Compound & Case & Method & Remark & Result \\
\hline
one antimony atom incorporated on the scandium sublattice of Al$_{3}$Sc at 4.9 Å below the Al/Sc-terminated (111) face & - & rev-vdW-DF2 & - & signed vertical distance of Sb above the clean slab's top atoms -4.50 angstrom; off-site displacement of Sb 0.42 angstrom; r(Sb–nearest Al) 2.78 angstrom; Bader net atomic charge Q(Sb) -1.02 e; largest shift in a host atom's position 0.23 angstrom \\
the reaction 6 Al(CH3CH(CH2)CH3)3(g) + Ti(N(CH3)2)2Cl2(g) → TiAl2(s) + 2 Al(CH3CH(CH2)CH3)2(N(CH3)2)(g) + 2 Al(CH3CH(CH2)CH3)2Cl(g) + 5 CH3CH(CH3)CH3(g) + 5 CH3C(CH2)CH3(g) & - & RPBE//rev-vdW-DF2 & this method missed its lab check, putting depositions too far uphill & electronic energy change of the reaction, ΔE -2.53 eV; reaction Gibbs energy at 200 °C with all gaseous species at partial pressures of 1 bar -7.73 eV; reaction Gibbs energy at 300 °C with all gaseous species at partial pressures of 1 bar -8.76 eV; reaction Gibbs energy at 400 °C with all gaseous species at partial pressures of 1 bar -9.77 eV \\
HfO$_{2}$ (Pca2₁) & in-plane cell vectors of the polar phase's (111) plane scaled by -3% biaxial strain, own orientation of lowest energy & HSE06 on r²SCAN+rVV10 geometries & not checked against measurements & relative energy with respect to the ferroelectric Pca2_1 film -1.1 meV per formula unit \\
gaseous TiF4(thf) & thf: tetrahydrofuran & PBE0-D3(BJ) & - & total dipole moment 5.80 D; energy of the highest occupied molecular orbital -8.95 eV; calculated ΔE$_{HOMO}$-LUMO 6.72 eV; vibrational zero-point energy 339.1 kJ mol⁻¹; S⦵(298 K) 451 J/(mol K); harmonic vibrational frequency of the most intense IR band 738 cm⁻¹ \\
the reaction CF* → C* + F* on Cu(111) & - & RPBE//rev-vdW-DF2 & - & energy barrier for the surface reaction from the adsorbed initial state 1.86 eV \\
adlayer of dmap on Ni-terminated δ-Ni2Si(100) (axes b < a < c) & 1.05 nm² cell, dmap: 1-dimethylamino-2-propoxide & rev-vdW-DF2 & - & work function at a coverage of 1.0 per nm² 3.67 eV; mean net charge per adsorbate from Bader analysis, coverage 1.0 per nm² -0.69 e; work function at a coverage of 1.9 per nm² 2.93 eV; mean net charge per adsorbate from Bader analysis, coverage 1.9 per nm² -0.71 e; work function at a coverage of 2.9 per nm² 2.91 eV; mean net charge per adsorbate from Bader analysis, coverage 2.9 per nm² -0.75 e \\
Cl-terminated Si(110) & reaction H2(g) + Cl* → H* + HCl(g) (exchange with a surface group; the two bonds swap partners) at a surface Si atom, periodic surface cell, 1.25 nm² & transition-state theory on r²SCAN+rVV10 & not checked against measurements; a higher saddle may lie on the way; includes the strain of a crowded layer & log rate (base 10, s⁻¹ per free site) with the gas at 1 Torr as the initial state, at 400 °C -10.0; log rate (base 10, s⁻¹ per free site) with the gas at 1 Torr as the initial state, at 600 °C -6.7; log rate (base 10, s⁻¹ per free site) with the gas at 1 Torr as the initial state, at 800 °C -4.7; log rate (base 10, s⁻¹ per free site) with the gas at 1 Torr as the initial state, at 1000 °C -3.3 \\
reaction Al(CH3)(Cp)* → Al(Cp)* + CH3* on Al-terminated γ-TiAl(110) & - & rev-vdW-DF2 & - & stretched Al-C bond length in the TS geometry (bond breaking) 2.56 angstrom; ν$_{imag}$ of the transition state (magnitude, slab frozen) 58 cm⁻¹; net atomic Bader charges summed over the adsorbate in the transition state -0.96 e; ZPE correction to E$_{a}$,fwd -0.01 eV \\